Computed values

* UFe8Al4 (I4/mmm), Co substituting for Fe (site 2 of 2), 6.25% Co: GGA-PBEsol (remark: doubtful) lattice parameter along the a axis 8.382 Å, lattice parameter c 4.688 Å, average distance from the dopant site to its 10 nearest neighbors 2.537 Å
* monoclinic Ti₃Co₂Pd₂As₄ (Pm, monoclinic), neutral V(As) (next to 3 Co, 1 Pd and 4 Ti), pure-element reservoirs, 33-atom supercell: r²SCAN formation enthalpy 3.18 eV
* NbAu4Ag (P4/mmm), neutral Au vacancy (next to 8 Au and 4 Nb), 24-atom cell: mBEEF mean density of states in a window of roughly ±0.4 eV centred on EF 0.509 states/eV per atom
* WAlO4 (Cmmm): WC mean density of states in a window of roughly ±0.2 eV centred on EF 0.198 states/eV per atom
* Mg2SeTe (R-3m), (11-20) surface, 10.0 Å film: HSE CBM depth below vacuum 3.96 eV
* bridgmanite (MgSiO₃) (Pnma, orthorhombic): HSE computed largest energy gap near the Fermi level 8.047 eV, computed occupied-unoccupied gap 8.047 eV; vs lab value: MgSiO3 (enstatite, Pbca): band gap 8.8 eV (300 K, normal-incidence specular reflectance)
* monoclinic TaMoSe₃Te (Cm, monoclinic): LDA mean density of states in a window of roughly ±0.4 eV centred on EF 0.376 states/eV per atom
* monoclinic Ag₄Al₅ (C2/m, monoclinic), Pb(Ag) (next to 5 Ag and 7 Al), 1/12 substitution: GGA-PBEsol mean density of states in a window of roughly ±0.4 eV centred on EF 0.320 states/eV per atom
* Zr2TiAl (Fm-3m), (110) surface, 9.5 Å film: GGA-PBEsol net magnetic moment μ 0.08 μ_B/atom
* monoclinic CaMn₂Bi₂ (P2₁/m, monoclinic): GGA-PBEsol (remark: not the ground state) lattice parameter along the a axis 7.535 Å, b 4.056 Å, lattice parameter c 7.732 Å, density 8.029 g/cm³, mean nearest-neighbour (NN) spacing 2.824 Å, ∠(a, c) of the conventional cell 96.24 deg
* Ba₂TiMnSe₆, (101̄0)-oriented film, thickness: approx. 12 Å: HISS (remark: not the ground state) largest single-site spin moment (m_max) 3.713 Bohr magnetons
* tetragonal TaPt (P4/mmm, tetragonal), (101) surface plane, 9.2 Å thick layer: HSE computed band-gap energy 0.00 eV; vs lab value: bulk TaPt (phase not stated): band gap 0 eV (a metal, no gap)
* orthorhombic CrIr₂Rh (Ama2, orthorhombic), Ru(Rh), 1/8 substitution: SevenNet-l3i5 (machine-learned potential) energy of substitution 0.12 eV
* celestine (SrSO₄) (Pnma, orthorhombic), (001) surface plane, 10.3 Å thick layer: HSE mean nearest-neighbour (NN) spacing 1.646 Å, film thickness t from the outermost nuclear positions 9.742 Å, shortest interatomic contact 1.441 Å
* triclinic Pd₁₃B₂ (P1̄, triclinic): OFR2 mean density of states in a window of roughly ±0.4 eV centred on EF 1.037 states/eV per atom
* monoclinic V₆C₅ (C2/m, monoclinic): vdW-DF2 mean density of states in a window of roughly ±0.4 eV centred on EF 0.503 states/eV per atom
* orthorhombic In₄Nb₂VPO₁₆ (Imm2, orthorhombic): r²SCAN heat of formation -2.33 eV per atom
* monoclinic Y₂AuZn₅ (P2₁/m, monoclinic), neutral V(Zn) (5-fold site), calculated in a cell of 32 atoms: r²SCAN mean density of states in a window of roughly ±0.4 eV centred on EF 0.516 states/eV per atom
* orthorhombic Rb₂PdF₃Br (Amm2, orthorhombic): GGA-PBEsol lowest zone-center optical phonon frequency (negative if imaginary) 48.79 1/cm
* orthorhombic HfCrP (Pnma, orthorhombic), (001) surface plane, 7.5 Å thick layer: vdW-DF-cx (remark: doubtful: it includes the strain energy of another functional's geometry) E_surf 2.62 J m⁻²
* tetragonal TaNbMo₂ (P4/mmm, tetragonal): rMS-RPBEl mean density of states in a window of roughly ±0.2 eV centred on EF 0.600 states/eV per atom, average electron speed at the Fermi level 7.337 10⁵ m/s
* rhombohedral ScMoO₂ (R3̄m, rhombohedral): HSE (remark: doubtful: it includes the strain energy of another functional's geometry) heat of formation -2.11 eV per atom
* tetragonal NaLi₂CrO₄ (I4̄2m, tetragonal), (100) surface plane, 10.0 Å thick layer: HISS (remark: doubtful: this k-mesh is coarse for a metal) VBM depth below vacuum 7.39 eV
* monoclinic La₆AuGa (C2/m, monoclinic), Zn(Au), 1/4 substitution: r²SCAN energy of substitution 0.95 eV
* CaO (P63/mmc), (0001) surface, 9.5 Å film: LDA (remark: doubtful: it includes the strain energy of another functional's geometry) E_surf 0.80 J m⁻²; vs lab value: CaO (Fm-3m): mean surface energy 1.31 J/m² (296 K, total surface energy, heat of solution)
* tetragonal MnIr₄Ga₃ (I4/mmm, tetragonal), Co(Mn), 1/4 substitution: LDA mean density of states in a window of roughly ±0.4 eV centred on EF 0.454 states/eV per atom, spin polarisation of the electronic states near the Fermi level 5.93 %, total magnetic moment per cell 15.89 Bohr magnetons, largest single-site spin moment (m_max) 3.613 Bohr magnetons
* triclinic K₄AsP₃H₄ (P1, triclinic): r²SCAN (remark: doubtful) hole effective mass (harmonic mean over directions) 1.847 m0
* orthorhombic CaZrF₆ (Cmme, orthorhombic), neutral Ca(Zr), calculated in a cell of 32 atoms: GGA-PBEsol (remark: doubtful: the cell's symmetry or starting geometry may have kept it from a lower structure) largest single-site spin moment (m_max) 0.251 Bohr magnetons
* hexagonal Y₂Pd₆Sb₃ (P6̄2m, hexagonal): GGA-PBEsol lowest zone-center optical phonon frequency (negative if imaginary) 61.15 1/cm
* hexagonal UPt₃ (P6₃/mmc, hexagonal), (0001) surface plane, 7.4 Å thick layer: r²SCAN (remark: doubtful: the cell isn't fully relaxed) mean density of states in a window of roughly ±0.2 eV centred on EF 0.679 states/eV per atom, spin polarisation of the electronic states near the Fermi level 79.16 %, largest single-site spin moment (m_max) 2.072 Bohr magnetons
* CaTiF₆, (001)-oriented film, thickness: approx. 8 Å: rev-vdW-DF2 VBM depth below vacuum 9.69 eV
* LiRuO3 (Pnma), (100) surface, 10.3 Å film: LDA workfunction 5.29 eV